According to DFT (r2SCAN), Zn4SnGeO8 (space group F-43m) has a calculated band gap of 1.64 eV.